CoNbP in #189, (10-10)-oriented surface, 5.2 Å thick layer / PBEsol / density of states within about 0.2 eV of the Fermi level 1.345 states/eV per atom
GaZnHf4 in #124, (101)-oriented surface, 8.1 Å thick layer / r2SCAN+SOC / density of states within about 0.2 eV of the Fermi level 0.986 states/eV per atom
ZnCu2La3 in #123, (110)-oriented surface, 7.7 Å thick layer / vdW-DF3-opt2 / density of states within about 0.2 eV of the Fermi level 1.063 states/eV per atom
CaYS2 in P63/mmc, (11-20) surface, 7.7 Å film / LDA / density of states within about 0.2 eV of the Fermi level 0.619 states/eV per atom
VTa3 in #225, (110)-oriented surface, 9.1 Å thick layer / MVS / density of states within about 0.2 eV of the Fermi level 1.274 states/eV per atom
Ni7HfAs2 in #139, (100)-oriented surface, 5.6 Å thick layer / r²SCAN / density of states within about 0.2 eV of the Fermi level 0.667 states/eV per atom
BiSn3Te4 in #166, (10-10)-oriented surface, 6.6 Å thick layer / SOGGA / density of states within about 0.2 eV of the Fermi level 0.318 states/eV per atom
BiAu in #70, (010)-oriented surface, 9.1 Å thick layer / HISS (remark: doubtful) / density of states within about 0.2 eV of the Fermi level 0.404 states/eV per atom
InMg6Ba2 in #12 / PBEsol (remark: doubtful) / density of states within about 0.2 eV of the Fermi level 0.613 states/eV per atom
La3Cu in P4/mmm / optB88-vdW / density of states within about 0.2 eV of the Fermi level 1.396 states/eV per atom / mean Fermi velocity 3.324 10⁵ m/s
NiZrB4 in #65, (110)-oriented surface, 11.2 Å thick layer / WC / density of states within about 0.2 eV of the Fermi level 0.328 states/eV per atom
Pt12W in #204, (001)-oriented surface, 3.7 Å thick layer / r²SCAN / density of states within about 0.2 eV of the Fermi level 1.510 states/eV per atom
Ag2AsS3 in #44, (010)-oriented surface, 5.7 Å thick layer / HSE06 / density of states within about 0.2 eV of the Fermi level 0.070 states/eV per atom
Ni2PtCoSi5 in #156, (11-20)-oriented surface, 5.6 Å thick layer / HSE06 / density of states within about 0.2 eV of the Fermi level 0.257 states/eV per atom
CaRuCoSi2 in I-4m2, (100) surface, 8.0 Å film / r²SCAN / density of states within about 0.2 eV of the Fermi level 0.570 states/eV per atom
RuLaNAs in #129, (100)-oriented surface, 6.1 Å thick layer / PBEsol / density of states within about 0.2 eV of the Fermi level 0.583 states/eV per atom
ZrScPSe in #160, (11-20)-oriented surface, 5.5 Å thick layer / HSE06 / density of states within about 0.2 eV of the Fermi level 0.479 states/eV per atom
Hf3Se in Cmcm, (110) surface, 10.1 Å film / N12 / density of states within about 0.2 eV of the Fermi level 0.999 states/eV per atom
CoUP2 in #129 / SCAN+rVV10 / density of states within about 0.2 eV of the Fermi level 1.274 states/eV per atom / spin polarisation near the Fermi level 83.49 % / largest spin moment on one atom 1.629 μB
CrP4 in C2/c, (001) surface, 7.9 Å film / vdW-DF2 (remark: doubtful) / density of states within about 0.2 eV of the Fermi level 0.344 states/eV per atom / spin polarisation near the Fermi level 20.02 % / largest spin moment on one atom 1.135 μB
Ir3ZrMg2 in #65, (010)-oriented surface, 6.7 Å thick layer / r²SCAN (remark: doubtful) / density of states within about 0.2 eV of the Fermi level 0.677 states/eV per atom
CaMgY2 in P4/mmm / r²SCAN / density of states within about 0.2 eV of the Fermi level 1.026 states/eV per atom / mean Fermi velocity 1.971 10⁵ m/s
PdScP in #189, (10-10)-oriented surface, 22.6 Å thick layer / HISS / density of states within about 0.2 eV of the Fermi level 0.188 states/eV per atom
Cu2PdY3 in #123, (101)-oriented surface, 9.8 Å thick layer / WC / density of states within about 0.2 eV of the Fermi level 0.947 states/eV per atom